Computed values

According to transition-state theory on optB88-vdW//r²SCAN+rVV10, the reaction O-[C3H9Si]* + Mn(iPr-amd)2 → O-Mn(iPr-amd)* + [C3H9Si]iPr-amd (Mn(iPr-amd)2 = bis(N,N'-diisopropylacetamidinato)manganese) at a full inhibitor layer of (dimethylamino)trimethylsilane (bound by SiMe3(NMe2) + H* → SiC3H9* + C2H7N; 2.8 per nm²), less one molecule per cell, on amorphous SiO2 with 4.1 OH per 100 Å² of surface (cell footprint 1.45 nm², gas pressure set to 10 Pa) (remark: not checked against measurements; a higher saddle may lie on the way; an unconfirmed saddle; crowded by its periodic images; one patch of a glass that a learned potential made; the slab has a lower form; with estimated vibrations) has a decadic logarithm of the rate coefficient in s⁻¹ for reaction out of the adsorbed state at 250 °C of -18.0.